Simulation summary

cubic InP (F4̄3m, #216), slip by 1/6[112̄] on the (111) plane, glide-set plane by LDA on r2SCAN geometries (remark: not checked against measurements) → unstable stacking fault energy (relaxed only along the normal) 1166 mJ/m², fault energy after the whole slip (relaxed only along the normal) 26.2 mJ/m²
SiO₂ on strained Si₀.₇₅Ge₀.₂₅(001) lattice-matched in plane to Si, O atom (bonded to 2 Si at 1.61 to 1.63 Å with an angle of 166°; 1.6 Å from the defect's centre; 0.4 Å into the amorphous SiO2 from the interface) at a Si dangling bond (backed by two Si and one O) (charge 0; spin moment 1 μB; 0.8 Å into the Si0.75Ge0.25 from the interface) in a stack by PBEsol ΔSCF on HSE06 geometries (remark: atoms' shifts narrowly missed their lab check; one small model of the interface; the alloy is an ordered stand-in; the mean of any spin-split line) → core-level O 1s binding-energy shift (relative to the mean line inside the amorphous SiO2 without the defect) -1.05 eV